TaMo3S4Se4 (space group No. 156), neutral molybdenum-on-selenium antisite (site 2 of 4), 36-atom supercell by PBE => density of states within about 0.4 eV of the Fermi level 0.320 states/eV per atom
ordered Hf0.5Ti0.5VO4 (space group No. 6) by PBEsol => density of states within about 0.4 eV of the Fermi level 0.223 states/eV per atom, spin polarisation near the Fermi level 74.00 %, largest spin moment on one atom 1.011 μB
TiVS2Se2 (space group P3m1) by PBE+D3(BJ) => density of states within about 0.4 eV of the Fermi level 0.432 states/eV per atom, spin polarisation near the Fermi level -8.20 %, largest spin moment on one atom 0.790 μB
Hf2CN (space group No. 6), vanadium on the hafnium site (site 1 of 6), x_V = 8.33% by r2SCAN => density of states within about 0.4 eV of the Fermi level 0.260 states/eV per atom
Mn3CuAs2 (space group No. 99), phosphorus on the arsenic site (next to 4 Cu and 5 Mn), x_P = 25% by LDA => density of states within about 0.4 eV of the Fermi level 0.698 states/eV per atom, spin polarisation near the Fermi level -28.53 %, net spin moment of the cell 12.66 μB, largest spin moment on one atom 2.834 μB
hcp Ti, neutral hydrogen at an interstitial site, 36-atom supercell by r2SCAN => density of states within about 0.4 eV of the Fermi level 1.059 states/eV per atom
PtAu (space group No. 187) by PBE => density of states within about 0.4 eV of the Fermi level 0.562 states/eV per atom
Si7C (space group P-43m) by PBEsol => density of states within about 0.4 eV of the Fermi level 0.100 states/eV per atom
Ni3Si (space group No. 123), antimony on the silicon site, 12.5% Sb doping, +2% biaxial strain in the (001) plane by PBEsol (remark: doubtful: the average over energy may be far from the value at the Fermi level itself, and can even change the other way) => density of states within about 0.4 eV of the Fermi level 0.527 states/eV per atom
Hf5Ga3 (space group No. 193), niobium on the hafnium site (15-fold site), x_Nb = 10% by MS2 => density of states within about 0.4 eV of the Fermi level 0.651 states/eV per atom
Hf5ZrN6 (space group No. 12), oxygen on the nitrogen site (site 2 of 2), x_O = 16.7% by WC => density of states within about 0.4 eV of the Fermi level 0.327 states/eV per atom
ZrVC2 (space group No. 123), phosphorus on the carbon site (next to 4 V and 2 Zr), on 1 of 16 sublattice sites by PBE => density of states within about 0.4 eV of the Fermi level 0.417 states/eV per atom
Hf3SnS8 (space group P-3m1) by rVV10 => density of states within about 0.4 eV of the Fermi level 0.150 states/eV per atom, highest zone-centre vibration of the computed cell 318.9 cm⁻¹, energy of mixing from HfS2 and SnS2 in the P-3m1 structure 43.83 meV/atom
Co2NiAgAl4 (space group No. 47), gold on the cobalt site (site 1 of 2), x_Au = 25% by SCAN => density of states within about 0.4 eV of the Fermi level 0.291 states/eV per atom, spin polarisation near the Fermi level -14.40 %, net spin moment of the cell 3.67 μB, largest spin moment on one atom 1.252 μB
θ-TaN (space group No. 187), carbon on the nitrogen site, on 1 of 18 sublattice sites by LDA (remark: doubtful) => density of states within about 0.4 eV of the Fermi level 0.149 states/eV per atom
TiN (space group No. 139), neutral vacancy on the titanium sublattice, +3% biaxial strain in the (001) plane, 32-atom supercell by LDA => density of states within about 0.4 eV of the Fermi level 0.442 states/eV per atom